Simulation summary

formula  space group  theory  remark  result  experimental value
CaTiF6  Fm-3m  r2SCAN  doubtful  electron effective mass 5.09 electron masses  -
RuRh4Ni5  P3m1  PBEsol+DMFT  -  calculated band gap 0.00 eV  -
LiZrPdAl  P-43m  AM05  doubtful: it includes the strain energy of another functional's geometry  formation energy -0.49 eV per atom  -
cinnabar-type HgSe  P3221  rev-vdW-DF2  -  calculated band gap 0.59 eV  HgSe (F-43m): band gap 0.0 eV (zero-gap material)